Simulation summary

TlAsO$_2$ in Cc
functional: HSE06
theoretical direct band gap: 3.75 eV

CuHg2AlS4 in I-42m, (001) surface
functional: r2SCAN
surface energy: 0.31 J/m²

PbTi3O7 in P21/m
functional: r2SCAN+rVV10
bulk modulus B: 155 GPa

Au$_4$In$_3$Sn$_2$Sb in P3m1
functional: r2SCAN+rVV10
bulk modulus B: 84 GPa